Calculated properties

Calculations on MoAmBa2O6 (C2/m) with r2SCAN+U yield a formation enthalpy of -2.90 eV per atom.

With r2SCAN+rVV10 shifted to the HSE06 gap, we obtain for AlIn2KCl6 (P-3m1) a n(E ⊥ c) at 589 nm of 1.88 and a RI at 589 nm (along c) of 1.84.